Simulation summary

crystal & symmetry & system & method & remark & result \\
\hline
Hf1 S3 & - & two-dimensional structure, both in-plane lattice constants changed by +1.6% & HSE & - & EA 4.49 eV \\
tetragonal Eu1 Na1 Tl2 & P4/mmm, #123 & - & SevenNet-l3i5 (machine-learned potential) & - & wavenumber of the lowest-lying optical phonon at the Brillouin zone centre (negative if imaginary) 37.04 cm⁻¹ \\
hexagonal Ga3 Hg1 & P6$_3$/mmc, #194 & - & r²SCAN & doubtful & near-Fermi-level density of states (DOS, window half-width ≈ 0.2 eV) 0.327 states/eV per atom \\
trigonal Hf2 Se4 Te2 Ti1 & P3m1, #156 & - & r2SCAN+rVV10 & doubtful & near-Fermi-level density of states (DOS, window half-width ≈ 0.2 eV) 0.162 states/eV per atom \\
ZrTiO4 & P-3m1 & - & DFT-LDA & - & mean atomic volume 12.5 Å³/atom \\
MgZn2S2Se & Imm2 & - & PET-MAD-S 1.6 (machine-learned potential) & - & mean atomic volume 21.6 Å³/atom \\
hexagonal N2 Nb1 Ti1 & P$\bar{6}$m2, #187 & - & SevenNet-l3i5 (machine-learned potential) & - & bulk modulus B 285 GPa \\
orthorhombic F4 K1 Na1 Ni1 & Fmm2, #42 & under biaxial strain of -1.5% in the (001) plane & r²SCAN & - & longest K bond length in the first coordination shell 2.755 Å; (001) out-of-plane strain 0.967 % \\